DFT results

We ran rev-vdW-DF2 on Al(CH₃CH(CH₂)CH₃) adspecies on the (110) surface of Al/Ru-terminated RuAl and found that its shortest adsorbate-to-substrate Al–Ru bond distance is 2.45 Å, its shortest Al(adsorbate)–Al(surface) bond length is 2.84 Å, its intra-adsorbate Al–C bond length is 1.99 Å and its longest intra-adsorbate C-C bond length is 1.54 Å.